DFT-PBEsol gives the point defect B_C in 4H-SiC in P6_3mc, #186 (4H polytype, quasi-cubic (k) C site, neutral, 1 unpaired electron) (remark: rough, as its electronic state depends on the k-points; the force constants are rough; sensitive to a small gap between the defect's levels) an on-site force constant of B (softest direction) of 17.7 eV/Å², an on-site force constant of B (intermediate direction) of 22.4 eV/Å² and an on-site force constant of B (stiffest direction) of 24.6 eV/Å².

DFT-HSE06 predicts that B on Si's site in diamond cubic Si in Fd-3m (charge -1) has an on-site force constant of B (in any direction) of 13.6 eV/Å².

DFT-PBEsol gives a substitutional boron impurity at the zinc site in ZnO (zinc oxide) (charge state +1) an on-site force constant of B (softest direction) of 20.6 eV/Å², an on-site force constant of B (intermediate direction) of 20.6 eV/Å² and an on-site force constant of B (stiffest direction) of 20.8 eV/Å².

DFT-PBEsol gives the point defect B_N in wurtzite AlN in P6_3mc, #186 (charge -2) an on-site force constant of B (softest direction) of 18.9 eV/Å², an on-site force constant of B (intermediate direction) of 26.3 eV/Å² and an on-site force constant of B (stiffest direction) of 26.3 eV/Å².